Calculations on a single Mo adatom on W(110) with Ni in a quarter of its top layer with transition-state theory on r2SCAN+rVV10 (remark: not checked against measurements; the added element's arrangement is assumed; the prefactor is assumed, and may be tenfold off) yield a rate per path of exchange with a surface atom (25 °C) of 4.8e-15 s⁻¹, a rate per path of exchange with a surface atom (100 °C) of 1.2e-09 s⁻¹, a rate per path of exchange with a surface atom (250 °C) of 0.0017 s⁻¹ and a rate per path of exchange with a surface atom (400 °C) of 4.3 s⁻¹.
With PW6B95-D3(BJ)//ωB97X-D3(BJ), we obtain for the gas-phase insertion reaction of SiH2 with BBr3 giving BBr2SiH2Br a reaction enthalpy at 298 K of -243.8 kJ/mol.
With HSE06 on r2SCAN geometries, we obtain for the metal atom (of those within 4 Å) whose 1s level changes most at interstitial H (charge +1) in low-density amorphous InGaZnO4 (4.75 g/cm³) (remark: such values missed their lab check; a learned potential made the glass; some sites aren't minima in HSE06; some sites include a lasting rearrangement of the glass) a size of the quadrupole coupling C_Q of ⁶⁷Zn (mean over 11 sites where that is Zn) of 35.9 MHz, a size of the quadrupole coupling C_Q of ⁶⁷Zn (lowest of 11 sites where that is Zn) of 9.7 MHz, a size of the quadrupole coupling C_Q of ⁶⁷Zn (highest of 11 sites where that is Zn) of 56.6 MHz, a scatter (1σ) of the size of the quadrupole coupling C_Q of ⁶⁷Zn (over 11 sites where that is Zn) of 17.3 MHz, a size of the quadrupole coupling C_Q of ⁶⁷Zn (mean over the 4 sites where it's bonded to 3 O) of 51.8 MHz and a size of the quadrupole coupling C_Q of ⁶⁷Zn (mean over the 7 sites where it's bonded to 4 O) of 26.9 MHz.
With HSE06 ΔSCF on r2SCAN+rVV10 geometries, we obtain for a C atom (in C13H17HfO; bonded to 3 H and C; 3.8 Å above the adsorbate-free surface's top heavy atom) of the adsorbed product of the step Si-H* + Hf(MeCp)2Me(OMe) → Si-Hf(MeCp)2(OMe)* + CH4 on Si(100)-(2×1), with one H on each dimer atom (coverage 0.85 per nm²) (remark: not checked against measurements; the product may have lower forms) a core-level C 1s binding-energy shift (relative to C bonded to 3 H and C in gaseous Hf(MeCp)2Me(OMe)) of -0.29 eV.
Calculations on the fluorine-on-oxygen substitutional defect in amorphous indium-gallium-zinc oxide (In:Ga:Zn molar ratio of 1:4:1) (at an O site originally bonded to Ga at 1.87 Å, Ga at 2.10 Å, In at 2.18 Å) with r2SCAN (remark: a learned potential made the glass; not checked against measurements; one site in one model) yield a transition level below conduction band (+1/-1) of -1.10 eV.
Calculations on an O atom (bonded to 4 Ga; 3.13 Å from the defect) at an O vacancy holding one H (charge -1; as H on metal; the missing O was bonded to 3 Ga; nearest metals Ga at 1.3 Å, Ga at 2.0 Å, Ga at 2.4 Å, Ga at 3.0 Å and Ga at 3.5 Å) in amorphous gallium zinc oxide with an atomic Ga:Zn ratio of 5:1 with LAK on r2SCAN geometries (remark: such values missed their lab check; a learned potential made the glass; metals trap two of the electrons, and in HSE06 such forms are almost never as stable as charge +1) yield a quadrupole coupling C_Q of ¹⁷O of 2.27 MHz.
With harmonic transition-state theory on RPBE//rev-vdW-DF2, we obtain for the elementary step SiBr2N(CH3)2* + * → N(CH3)2* + SiBr2* on Si-terminated Mo3Si(110) a log10 of the forward rate constant in s⁻¹ (200 °C) of 8.0, a log10 of the forward rate constant in s⁻¹ (300 °C) of 8.9, a log10 of the forward rate constant in s⁻¹ (400 °C) of 9.6 and a log10 of the backward rate constant in s⁻¹ (300 °C, per site at unit coverages) of 9.9.
Calculations on diethylzinc adsorbed on clean TiN(100) surface (1.16 nm² cell) with r2SCAN+rVV10 (remark: not checked against measurements) yield a molecular adsorption energy (negative if bound) of -1.28 eV.
Calculations on a Si dangling bond (backed by three Si) (charge -1; 0.4 Å into the Si from the Si/SiO2 interface at the channel's lower face; nearest its centre are Si at 0.0 Å, Si at 2.3 Å and Si at 2.4 Å) in a stack of Al-doped HfO2/SiO2 dielectric stack on the (001) surface of silicon with PBEsol on HSE06 geometries (remark: atoms' shifts narrowly missed their lab check; one small model of the interface) yield an initial-state O 1s binding-energy shift caused by the defect (one atom 3.4 Å from the defect's centre) of -0.21 eV, an initial-state O 1s binding-energy shift caused by the defect (one atom 3.5 Å from the defect's centre) of -0.22 eV, an initial-state Si 2p binding-energy shift caused by the defect (mean over 2 atoms 3.7 Å from the defect's centre) of -0.36 eV, an initial-state Si 2p binding-energy shift caused by the defect (mean over 2 atoms 3.8 Å from the defect's centre, the lower in value of 2 sorts there) of -0.32 eV, an initial-state Si 2p binding-energy shift caused by the defect (one atom 3.8 Å from the defect's centre, the higher in value of 2 sorts there) of -0.13 eV and an initial-state Si 2p binding-energy shift caused by the defect (one atom 3.9 Å from the defect's centre, the lower in value of 2 sorts there) of -0.32 eV.
Calculations on the reaction Ru(C6H6)(chd·H)* + H2 → RuH(C6H6)(chd·H)* + H* (with that H on an atom that held the fragment, and then RuC12H16 leaves to the gas) on amorphous SiO2 with 4.1 OH per nm², carrying the product of O-H* + Ru(C6H6)(chd) → O-Ru(C6H6)(chd·H)* (1.45 nm² cell) with rev-vdW-DF2//r2SCAN+rVV10 (remark: not checked against measurements; a lower path may exist; one patch of a glass that a learned potential made; the precursor's own reaction is doubtful; the reference surface relaxed to a lower form; the slab has a lower form) yield an activation barrier (from the adsorbed state) of 0.84 eV and a transition-state energy (relative to the separated reactants) of 0.76 eV.
Calculations on a pair of neutral Ni and Pb atoms in vacuum (lowest electronic state found, classical scattering by the repulsive part of the potential, by centre-of-mass energy) with scalar-relativistic LDA (remark: not checked against measurements) yield a momentum-transfer cross section (at 100 eV) of 4.64 Å², a momentum-transfer cross section (at 300 eV) of 3.01 Å², a momentum-transfer cross section (at 1000 eV) of 1.69 Å² and a momentum-transfer cross section (at 3000 eV) of 0.942 Å².
Calculations on CoSi2 (Fm-3m) (fluorite-type structure, in biaxial tension in (100), equal strains in the plane, free along its normal) with r2SCAN yield a lowest phonon frequency (over a small supercell's wavevectors without the translations, negative if imaginary, at 12% biaxial strain) of 1.93 THz.